Computed values

We ran TASK on V_O near the a-HfO2/a-In2O3 interface (site in the amorphous HfO2 film, 5.5 Å off interface 2, CN = 4 (Hf)) (remark: one site in one model; shallow levels aren't counted; a lower structure may be missing) and found that its Fermi-level-independent charge state in the band gap of amorphous In2O3 is 2 e.